DFT results

Within LAK, a sheet of ZrSnN$_2$Cl$_2$ [C2/m] (thickness of 2 layers) is found to have an E$_{vac}$ − E$_{CBM}$ of 5.51 eV.